Simulation summary

1. LaFeGe2O7 (P3_121, No. 152): r2SCAN+U net spin moment 0.00 Bohr magnetons per atom
2. Ti3WC4 (Cmmm, No. 65): r2SCAN meta-GGA modulus of rigidity 220 GPa, E-modulus 529 GPa
3. Ti2TaNbC4 (P2/c, No. 13), dilute Cu solute: r2SCAN meta-GGA ΔH_sol(Cu) 3.02 eV, enthalpy of solution of Cu at saturation 3.02 eV, V(cell with one Cu solute) − V(pristine cell) 8.7 Å3, ΔH_sol(saturation) − ΔH_sol(elemental reference) 0.00 eV
4. InRe3N6 (P6_322, No. 182): r2SCAN meta-GGA modulus of rigidity 111 GPa, E-modulus 280 GPa
5. Mg32OTe31 (P-43m, No. 215), (110) facet: r2SCAN meta-GGA r2SCAN E_ads(H2, molecular) -0.11 eV
6. AuO2 (Pnma, No. 62), (001) facet: r2SCAN+rVV10 γ_surf 0.54 J m-2
7. Ta5Se2 (I4/mmm, No. 139): optB86b-vdW volume per atom 18.8 Å³/atom
8. Sr2Ga2O5 (P2_1/c, No. 14): r2SCAN meta-GGA volume per atom 15.2 Å³/atom
9. NiAs-type BaO (P6_3/mmc, No. 194), compare: structure: DFT-LDA LDA equilibrium volume 19.22 Å³/atom, LDA formation energy -2.842 eV per atom [experiment: BaO (Fm-3m): formation enthalpy = -558.2 kJ/mol (298 K)]
10. TlAlS2 (C2/c): HSE06 hybrid DFT calculated bandgap energy 2.53 eV
11. Ga3PSe3 (C2221): r2SCAN+rVV10 bulk modulus B 52 GPa
12. BaCaGa4O8 (Imm2, No. 44), Sn_Ga: r2SCAN, against HSE06's band edges dopant donor level below the CBM 0.93 eV, deepest defect transition level, from the nearer of the VBM and CBM 0.93 eV, acceptor CTL w.r.t. VBM 4.07 eV